First-principles data

When the transition state for the gas-phase ligand-exchange reaction ReF6 + AlH3 → ReHF5 + AlH2F (doublet path, step 1 of 2) is calculated with ωB97X-D3(BJ), the Al-F bond distance (bond that forms during the reaction) is 1.99 angstrom and the Mayer bond index of the Al-F bond that the reaction creates is 0.33.
We ran ωB97X-D3(BJ) on the vapor-phase ligand metathesis of ScBr3 with Ga(CH3)3 giving Sc(CH3)Br2 and Ga(CH3)2Br and found that its molar reaction entropy Δ_rS at T = 298 K and p = 1 bar is 25.0 J/(mol K) and its zero-point energy correction to the reaction enthalpy is -3.5 kJ/mol.
We ran LAK on r2SCAN geometries on an O atom (bonded to 1 In and 3 Zn at 1.96 to 2.20 Å) in amorphous In-Zn oxide (In:Zn = 1:2) (defect-free, quenched sample 4) (remark: such values missed their lab check; a learned potential made the glass) and found that its ¹⁷O quadrupolar coupling constant C_Q is -2.19 MHz.
When the oxidative insertion of Ru(dmbd)(CO)2 into PH3 affording RuH(dmbd)(PH2)(CO)2 in the gas phase (dmbd: 2,3-dimethylbutadiene) is calculated with PBE0-D3(BJ)//ωB97X-D3(BJ) (remark: the same calculation in ωB97M-V missed its lab check on transition metals' reaction enthalpies; a species has a lower, rearranged form), the enthalpy change from reactants to products at 298 K is -60.3 kJ/mol.
We ran r2SCAN meta-GGA on InGaZnO4 (R3m) containing 1.4×10²¹ cm⁻³ of Tl_Zn defects (11.1% of Zn sites) (crystal with Ga and Zn in separate layers, periodic array of neutral dopants, at the undoped r2SCAN lattice, site symmetry m) (remark: not checked against measurements; the cell's shape limits the site symmetry) and found that its mean bond distance between the thallium atom and its first neighbours is 2.179 angstrom, its smallest interatomic separation between Tl and its nearest neighbors (NN) is 2.137 angstrom, its max. Tl NN distance is 2.196 angstrom, its Tl off-center displacement is 0.05 angstrom and its ⟨d_NN⟩ of the replaced atom in the pure host is 1.987 angstrom.
When Zn on Cd's site in Mg3CdTe4 (space group P-43m) (an ordered alloy) is calculated with DD-RSH-CAM, the d_NN(Zn–Te) at q = +2 is 2.58 angstrom, the Zn displacement from the ideal lattice site, charge state +2 is 0.54 angstrom, the d_NN(Zn–Te) at q = 0 is 2.70 angstrom and the Zn displacement from the ideal lattice site, charge state 0 is 0.01 angstrom.
We ran ωB97M-V//ωB97X-D3(BJ) on the gas-phase abstraction Sc(Me-amd)Cp2 + CH3 → Sc(CH3NC(CH2)NCH3)Cp2 + CH4 (Me-amd: N,N'-dimethylacetamidinate) (remark: this method missed its lab check on transition metals' reaction enthalpies) and found that its enthalpy change from reactants to products at 298 K is -34.0 kJ/mol, its ΔG of reaction at 100 °C and 1 bar is -27.5 kJ/mol, its ΔG of reaction at 200 °C and 1 bar is -26.0 kJ/mol, its ΔG of reaction at 300 °C and 1 bar is -24.6 kJ/mol and its ΔG of reaction at 400 °C and 1 bar is -23.1 kJ/mol.
We ran harmonic transition-state theory on optB88-vdW//rev-vdW-DF2 on the reaction H2* → 2 H* on Mo(321) precovered with 9.0 CO per nm² (1.11 nm² cell) (remark: the same calculation in rev-vdW-DF2 missed its lab check on clean surfaces' barriers; the layer has a lower arrangement that the search missed; the search may have missed a lower arrangement of the layer) and found that its decadic logarithm of the forward rate coefficient in s⁻¹ at 200 °C is 9.5, its decadic logarithm of the forward rate coefficient in s⁻¹ at 300 °C is 10.1, its decadic logarithm of the forward rate coefficient in s⁻¹ at 400 °C is 10.5 and its log10(reaction probability per collision from the gas) at 300 °C, site blocking by the layer ignored is -3.2.